Within r2SCAN, Ti₂Ag₅C (P-3m1) is found to have an incompressibility of 111 GPa.